Computed values

| formula | symmetry | functional | result |
|---|---|---|---|
| UB8 | R-3m | PBE | total magnetic moment per atom 0.00 Bohr magnetons per atom |
| double perovskite MnNiY2O6 | - | PBE | theoretical direct band gap 1.18 eV |